Calculated properties

diamond-cubic Ge in Fd-3m, cubic, interstitial B atom (B_i), charge state -1 by HSE06 (remark: rough, as its electronic state depends on the k-points) => d(B–Ge) to the closest Ge atom 2.01 Å, B–Ge stretching force constant for the nearest Ge atom 11.4 eV/Å², separation of boron from its 2nd nearest neighbouring germanium atom 2.06 Å, bond-stretching force constant between boron and its 2nd closest germanium atom 9.0 eV/Å², 3rd to 4th shortest B–Ge interatomic distance 2.15 Å, k_stretch(B–Ge) for the 3rd–4th nearest Ge 4.9 eV/Å²